Computed values

Calculations on SrCrO2 in P4/mmm (+1% biaxial strain in the (100) plane) with HSE06 yield a volume of 14 Å³/atom.
Calculations on CaVCrB6 in Imm2 (-1.6% biaxial strain in the (001) plane) with HSE12s yield a volume of 9 Å³/atom.